Computed values

Si substituting for O (next to 2 Nb) in R-Nb2O5 [C2/m] (1 in 30) was studied in r²SCAN+D3(BJ), where its total magnetic moment per cell equals 0.000 μB and its max. atomic spin moment m_s equals 0.000 μB.